the learned potential PET-OMATPES, at its own relaxed structure and not DFT's gives Sr2Ni2GeP (Pnma) a volume V after geometry optimisation with a machine-learned force field of 21.05 Å^3/atom, a MLFF-predicted E_form after MLFF relaxation of -0.702 eV/atom and a machine-learned force field energy above the hull of competing phases at MLFF-optimised geometries of 61 meV atom⁻¹.
the learned potential PET-OMATPES, at its own relaxed structure and not DFT's gives LiCoRuO4 (Imma, orthorhombic) a volume V after geometry optimisation with a machine-learned force field of 9.96 Å^3/atom, a MLFF-predicted E_form after MLFF relaxation of -1.427 eV/atom and a machine-learned force field energy above the hull of competing phases at MLFF-optimised geometries of 67 meV atom⁻¹.